The (010) surface plane of TiTaMo2 [Cmcm] (film thickness 8.9 Å) was studied in r2SCAN, where its density of states within about 0.2 eV of the Fermi level equals 1.039 states/eV per atom. Within PET-MAD-S 1.6 (machine-learned potential), Mg4In3 [P6_3/m] is found to have a shear modulus (Hill average) of 9.87 GPa, a Young's modulus (Hill average) of 27.45 GPa, an elastic constant C11 of 62.48 GPa, an elastic constant C12 of 36.43 GPa, an elastic constant C13 of 31.58 GPa and an elastic constant C33 of 56.43 GPa. The (11-20) surface plane of CdZn2STe2 [P3m1] (film thickness 8.5 Å) was studied in r2SCAN+SOC, where its ionization potential equals 5.6 eV. Within r2SCAN+D3(BJ)-ATM, Ba substituting for Rb in RbNaMg2P2 [P4mm] (1 in 8) (remark: doubtful) is found to have a net spin moment of the cell of 0.499 μB and a largest spin moment on one atom of 0.054 μB. Within r2SCAN+rVV10, Pb2TeS [Pmmm] is found to have a volume of 30 Å³ per atom. Within DD-RSH-CAM, CaZnO2 [Pnma] is found to have a calculated widest gap near the Fermi level of 5.201 eV and a calculated gap between filled and empty levels of 5.201 eV. The (100) surface of NbAu [Cmme] (3.6 Å film) was studied in r2SCAN+D3(BJ), where its density of states within about 0.2 eV of the Fermi level equals 0.660 states/eV per atom. The (100) surface plane of Ba2AgSbO6 [I4/m] (film thickness 11.2 Å) was studied in MS0 (remark: doubtful: it includes the strain energy of another functional's geometry), where its surface energy equals 1.0 J/m². The (0001) surface plane of Ga3Bi [P6_3/mmc] (film thickness 9.2 Å) was studied in PBEsol, where its surface energy equals 0.5 J/m². Within PBEsol, the (10-10) surface plane of Au3Cu2Zn3 [P-62m] (film thickness 6.0 Å) (remark: doubtful) is found to have a density of states within about 0.2 eV of the Fermi level of 0.392 states/eV per atom. Within r2SCAN+rVV10, Se8TeO3 [C2] is found to have a volume of 24 Å³ per atom. Within PET-MAD-S 1.6 (machine-learned potential), the (110) surface of RaPo [Fm-3m] (12.9 Å film) is found to have a surface energy of 0.6 J/m².